HSE06 gives ordered Rb₀.₅K₀.₅LiCdTe₂ in C222, no. 21 a lowest optical phonon at the zone centre (negative if imaginary) of 40.48 cm⁻¹.